Simulation summary

| Crystal | Symmetry | System | Method | Result |
|---|---|---|---|---|
| rhombohedral TiZrN2 | R-3m | neutral Ti-site vacancy (V_Ti), 28-atom supercell | optB88-vdW | electronic DOS in a window of about ±0.4 eV centered on the Fermi energy 0.283 states/eV per atom |
| monoclinic Sb4Se3S3 | P2/m | sheet, 1-layer slab | r2SCAN+rVV10 | cleavage energy Ecl 0.3 J m⁻² |
| HfZrTi2N4 | I-4m2 | neutral Ti vacancy (site 1 of 2), 32-atom cell | DFT (PBEsol) | electronic DOS in a window of about ±0.4 eV centered on the Fermi energy 0.355 states/eV per atom |
| tetragonal ZrHfS4 | I-4m2 | (100) face, 10.1 Å thick layer | HSE06@PBE | ionisation energy 6.7 eV |
| trigonal Ga3InSe3S | P3m1 | - | HSE06@PBE | calculated largest gap near EF 1.500 eV; calculated energy gap between occupied and unoccupied states 1.500 eV |
| tetragonal TiBe12 | I4/mmm | neutral Ti-site vacancy (V_Ti), 52-atom supercell | DFT (r2SCAN) | electronic DOS in a window of about ±0.4 eV centered on the Fermi energy 0.191 states/eV per atom |
| trigonal AlNbTiC | P-3m1 | - | DFT (PBE) | electronic DOS in a window of about ±0.4 eV centered on the Fermi energy 0.339 states/eV per atom |
| CeRu2Si2 | I4/mmm | (100) surface, 6.2 Å film | DFT (PBEsol) | work function Φ 4.2 eV |